Compound, Symmetry, Method, Remark, Result, expt.
Sr2MnZrO6, "Fm-3m, no. 225", r2SCAN+U, -, volume magnetization μ0M 0.00 T, -
K7Gd4Cu4Mo8O40, "P1, no. 1", r²SCAN, the magnetic order is undecided, volume magnetization μ0M 0.34 T; Fermi-level spin polarization magnitude 99 %, -
Ba3Co3O8, "P-3m1, no. 164", r2SCAN+U, -, volume magnetization μ0M 0.39 T; magnetic energy difference ΔE = E_other − EFM (lowest-energy other order) -182.1 meV per magnetic atom, -
NaCuNiF6, "P42nm, no. 102", r2SCAN+U, -, volume magnetization μ0M 0.00 T; magnetic energy difference ΔE = E_other − EFM (lowest-energy other order) -116 meV per magnetic atom, -
CeScSb, "I4/mmm, no. 139", r²SCAN, -, volume magnetization μ0M 0.39 T, -
Au3Mo4F32, P-1, r2SCAN+U, the magnetic order is undecided, volume magnetization μ0M 0.02 T; magnetic energy difference ΔE = E_other − EFM (lowest-energy other order) 0.0 meV per magnetic atom, -
AgMoF8, "P4/n, no. 85", r2SCAN+U, the magnetic order is undecided, volume magnetization μ0M 0.09 T; magnetic energy difference ΔE = E_other − EFM (lowest-energy other order) 0.0 meV per magnetic atom, -
double perovskite Cs2AgFeBr6, -, r2SCAN+rVV10, -, volume magnetization μ0M 0.00 T, -
Gd2Ge2WSiO12, "C2, no. 5", r2SCAN+U, the magnetic order is undecided, volume magnetization μ0M 0.78 T; magnetic energy difference ΔE = E_other − EFM (lowest-energy other order) 0.0 meV per magnetic atom, -
CoO, C2221, r2SCAN+U, -, volume magnetization μ0M 0.00 T; magnetic energy difference ΔE = E_other − EFM (lowest-energy other order) -56.2 meV per magnetic atom, -
Heusler Rh2MnSn, "Fm-3m, no. 225", r²SCAN, -, volume magnetization μ0M 0.96 T; Fermi-level spin polarization magnitude 64 %; magnetic energy difference ΔE = E_other − EFM (lowest-energy other order) 20 meV per magnetic atom, "saturation moment per atom = 0.775 μB (Heusler, 5 K)"
UPdAs, "P63/mmc, no. 194", r²SCAN, -, volume magnetization μ0M 0.55 T; Fermi-level spin polarization magnitude 95 %, -